DFT results

Compound, Symmetry, Theory, Energy of formation [eV per atom]
InGaAlP3, P3m1, PET-OMAD-S+D3(BJ) (machine-learned potential), -0.32
half-Heusler MgNiBi, -, PBEsol, -0.23
MgZnSe2, P3m1, PBEsol, -0.92
IrPdSi2, P4/mmm, PBE, -0.26
Ti2IrAl, P4/mmm, r2SCAN, -0.63
TiNbN, P3m1, RPBE, -1.00
Ag2Ga3, P-3m1, PBEsol, 0.05
CoNiSn2, P4/mmm, LDA, 0.00